Simulation summary

At the optB86b-vdW+SOC level, intermetallic MgZrIrCo [#216] shows a density of states within about 0.4 eV of the Fermi level of 0.499 states/eV per atom.

At the DFT (r2SCAN) level, CoNiCu3 [Cm] shows a density of states within about 0.4 eV of the Fermi level of 0.567 states/eV per atom, a spin polarisation near the Fermi level of -49.10 % and a largest spin moment on one atom of 1.966 μB.

At the WC level, intermetallic NiAu2 [#139] shows a density of states within about 0.4 eV of the Fermi level of 1.241 states/eV per atom.

According to DFT (PBEsol), intermetallic Ta3Co7RuAl [#156] has a density of states within about 0.4 eV of the Fermi level of 1.124 states/eV per atom, a spin polarisation near the Fermi level of -7.95 % and a largest spin moment on one atom of 0.343 μB.

At the BEEF-vdW level, the manganese phosphide Mn3P [#82] (remark: doubtful) shows a density of states within about 0.4 eV of the Fermi level of 1.112 states/eV per atom, a spin polarisation near the Fermi level of -5.98 % and a largest spin moment on one atom of 1.146 μB.

According to AM05, the manganese tin tantalum oxide MnSn2TaO8 [#65] has a density of states within about 0.4 eV of the Fermi level of 0.175 states/eV per atom, a spin polarisation near the Fermi level of 99.42 % and a largest spin moment on one atom of 3.576 μB.

According to DFT (PBEsol), Ca3La6BC2Sn3 [#12] has a density of states within about 0.4 eV of the Fermi level of 0.472 states/eV per atom.

At the DFT (r2SCAN) level, HfGeSe4 [#88] shows a density of states within about 0.4 eV of the Fermi level of 0.230 states/eV per atom.